DFT-PBE predicts that the HO–Si(NH)(O)–CH2–Si–H dimer under +0.5% strain has an energy cost of strain and steric crowding of 1.14 eV per dimer and an IE of 4.32 eV.
DFT-PBE gives the dimer-reconstructed H3CO–Si(O)–O–Si–CCH surface (strain: +1%) an energy cost of strain and steric crowding of 0.66 eV per dimer.
DFT-PBE gives H3CO–Si–O–Si(NH)–H dimers an energy cost of strain and steric crowding of 0.89 eV per dimer and an IE of 3.89 eV.
DFT-PBE predicts that H–Si(NH)–O–Si(O)–OCH3 dimers has an energy cost of strain and steric crowding of 1.50 eV per dimer and an IE of 4.00 eV.
DFT-PBE gives the CH2-bridged silicon dimer terminated by H2N (left) and CH3 (right) at a strain of +2% an energy cost of strain and steric crowding of 0.76 eV per dimer.
DFT-PBE gives the NH-bridged silicon dimer terminated by HO (left) and NH2 (right) at a strain of −2% an energy cost of strain and steric crowding of 0.11 eV per dimer.
DFT-PBE predicts that the H2N-Si(O)-Si-OCH3 dimer structure has an energy cost of strain and steric crowding of 0.91 eV per dimer and an IE of 4.06 eV.
DFT-PBE gives the dimer-reconstructed H2N–Si(O)–O–Si–CN surface (strain: +0.5%) an energy cost of strain and steric crowding of 0.51 eV per dimer and an IE of 5.57 eV.
DFT-PBE gives the Si–Si(NH) dimer bearing NC– (left) and –CH3 (right) groups and subjected to −2% strain an energy cost of strain and steric crowding of 1.25 eV per dimer and an IE of 5.49 eV.
DFT-PBE predicts that the +0.5% strained H-Si(CH2)-Si-F surface dimer has an energy cost of strain and steric crowding of 1.26 eV per dimer and an IE of 5.17 eV.
DFT-PBE gives H3CO–Si(O)(O)–Si(O)(O)–NH2 dimers at +1.5% strain an energy cost of strain and steric crowding of 1.13 eV per dimer and an IE of 3.71 eV.
DFT-PBE gives the NC-Si-Si-NH2 dimer structure (ε = +1%) an energy cost of strain and steric crowding of -0.05 eV per dimer and an IE of 5.79 eV.
DFT-PBE gives H3C–Si–CH2–Si–H dimers at +0.5% strain an energy cost of strain and steric crowding of 0.46 eV per dimer and an IE of 3.80 eV.
DFT-PBE predicts that NC–Si(NH)–O–Si–Cl dimers at −1% strain has an energy cost of strain and steric crowding of 1.25 eV per dimer and an IE of 6.89 eV.
DFT-PBE predicts that the Si–NH–Si(O) dimer with HS– (left) and –PH2 (right) terminal groups has an energy cost of strain and steric crowding of 1.12 eV per dimer.
DFT-PBE gives the CH2-bridged silicon dimer terminated by H3CO (left) and OCH3 (right) at a strain of −1% an energy cost of strain and steric crowding of 1.01 eV per dimer and an IE of 3.55 eV.
DFT-PBE predicts that the H2N-Si-Si-NH2 dimer structure (ε = +1.5%) has an energy cost of strain and steric crowding of 0.13 eV per dimer and an IE of 3.49 eV.
DFT-PBE gives H3CO–Si(O)(O)–Si–F dimers an energy cost of strain and steric crowding of 0.82 eV per dimer and an IE of 4.76 eV.
DFT-PBE predicts that the HO-Si-CH2-Si(O)-F dimer configuration (ε = +1.5%) has an energy cost of strain and steric crowding of 0.65 eV per dimer and an IE of 5.26 eV.
DFT-PBE gives H3CO–Si–NH–Si–H dimers at +0.5% strain an energy cost of strain and steric crowding of 0.08 eV per dimer and an IE of 3.57 eV.
DFT-PBE predicts that H–Si–CH2–Si–F dimers at +1% strain has an energy cost of strain and steric crowding of 0.09 eV per dimer and an IE of 4.71 eV.
DFT-PBE predicts that the Si–Si(O) dimer terminated by H2N (left) and H (right) has an energy cost of strain and steric crowding of 1.10 eV per dimer.
DFT-PBE gives the H3C-Si(NH)-O-Si(O)-H dimer structure at an applied strain of +1.5% an energy cost of strain and steric crowding of 1.52 eV per dimer and an IE of 4.26 eV.
DFT-PBE predicts that the F–Si(O)–NH–Si–H surface dimer has an energy cost of strain and steric crowding of 0.58 eV per dimer.